Q: What does PBEsol give for Mn<sub>2</sub>SSe (space group P3m1) (remark: not the ground state)?
A: The total magnetic moment per atom is 2.45 μB/atom.

Task: estimate the AM05 result for BaSrRu<sub>2</sub>O<sub>6</sub> (space group Imm2).
Answer: total magnetic moment per atom 0.35 μB/atom

Q: What does PBE give for Ba<sub>2</sub>Co<sub>2</sub>Al (space group C2)?
A: The total magnetic moment per atom is 0.00 μB/atom.

Q: What does r2SCAN give for SrMnBi2 (space group I-4m2) (+1.5% uniaxial strain along [110])?
A: The total magnetic moment per atom is 0.00 μB/atom.